rVV10 gives GeS2 [P42/nmc] (at 3 GPa) (remark: doubtful) a directionally averaged hole effective mass (harmonic mean) of 1.270 m₀.